Simulation summary

Experimentally, unstrained Sr2RuH6 (fluorite-type metal lattice, Fm-3m) has a density of 4.25 g/cm³. We ran r2SCAN meta-GGA on Sr2RuH6 (space group Fm-3m) (+3% biaxial strain parallel to (001)) and found that its volumetric mass density is 4.092 g/cm³, its average nearest-neighbor distance ⟨d_NN⟩ is 1.942 angstrom, its shortest bond length from Ru to its first coordination sphere is 1.719 angstrom, its d_max from Ru to its first coordination shell is 1.721 angstrom and its relative change in the (001) interplanar spacing is -1.254 %.
We ran r2SCAN meta-GGA on ordered Mg0.75Cd0.25S (space group Cmmm) and found that its volumetric mass density is 3.555 g/cm³, its average nearest-neighbor distance ⟨d_NN⟩ is 2.611 angstrom, its cell parameter a is 7.456 angstrom, its lattice parameter b is 10.54 angstrom, its c lattice constant is 3.726 angstrom and its average of the 6 shortest interatomic distances from the Cd site is 2.685 angstrom.